DFT results

According to r²SCAN+rVV10, C8H7NO2 (space group P21) has a m_e* of 10.00 m_e. At the DFT-r2SCAN level, AuRbF6 (space group R-3) shows a m_e* of 9.50 m_e. According to r²SCAN+rVV10, NpKCl6 (space group R-3) has a m_e* of 9.20 m_e. At the DFT-r2SCAN level, SrZnOTe (space group Pnma) shows a m_e* of 0.23 m_e. At the DFT-r2SCAN level, Ga-1212 GaCu2EuSr2O7 shows a m_e* of 22.00 m_e. At the r²SCAN+rVV10 level, ReTlNaCl6 (space group P-31c) shows a m_e* of 7.30 m_e. At the r²SCAN+rVV10 level, C4H4ClN3 (space group P21/c) shows a m_e* of 4.60 m_e. According to r²SCAN+rVV10, PuOBr2 (space group Immm) has a m_e* of 3.40 m_e. According to r²SCAN+rVV10, AcNd2Tl3Te6 (space group C2/m) has a m_e* of 0.59 m_e. At the DFT-r2SCAN level, Na8P2S (space group C2/m) shows a m_e* of 0.18 m_e. At the DFT-r2SCAN level, Ca2SeS (space group R-3m) shows a m_e* of 0.42 m_e. According to DFT-r2SCAN, BaSO4 (space group I41/amd) has a m_e* of 0.86 m_e. At the r²SCAN+rVV10 level, HgK2GeCl6 (space group R3) shows a m_e* of 0.36 m_e. At the r²SCAN+U level, FrNiFeF6 (space group Imma) shows a m_e* of 11.00 m_e. According to DFT-r2SCAN, KSnO2 (space group P-1) has a m_e* of 0.70 m_e. According to DFT-r2SCAN, RaGe6N8 (space group Imm2) has a m_e* of 0.59 m_e. At the r²SCAN+U level, Na2CoSe2O8 (space group P-1) shows a m_e* of 0.65 m_e. At the r²SCAN+U level, Mn3P2O8 (space group P21/c) shows a m_e* of 0.54 m_e. At the DFT-r2SCAN level, PaLi2Se3 (space group Immm) shows a m_e* of 3.40 m_e. According to DFT-r2SCAN, UBiCsO6 (space group Imma) has a m_e* of 1.70 m_e. At the DFT-r2SCAN level, Al3Ba2O6F (space group P-1) shows a m_e* of 0.47 m_e. At the DFT-r2SCAN level, Ho3ScO6 (space group R-3) shows a m_e* of 0.56 m_e. According to r²SCAN+rVV10, RhNaBr4 (space group C2/m) has a m_e* of 1.30 m_e. According to r²SCAN+rVV10, C30H34O8 (space group C2) has a m_e* of 8.50 m_e. At the DFT-r2SCAN level, PtRb4Si2O7 (space group P-1) shows a m_e* of 2.90 m_e. According to DFT-r2SCAN, MgSr3Sb2O9 (space group P-3m1) has a m_e* of 0.31 m_e. At the DFT-r2SCAN level, InMnLa3S7 (space group P63) shows a m_e* of 4.90 m_e. According to r²SCAN+rVV10, PaHgCuTe3 (space group P21/m) has a m_e* of 9.60 m_e. According to r²SCAN+rVV10, MnCa5Se6 (space group C2/m) has a m_e* of 0.51 m_e. At the DFT-r2SCAN level, Tl6TeO6 (space group R-3) shows a m_e* of 0.81 m_e. According to r²SCAN+U, MnPO4 (space group C2/c) has a m_e* of 1.30 m_e. According to r²SCAN+U, Cs2Mo3O19P5 (space group P21/m) has a m_e* of 8.60 m_e.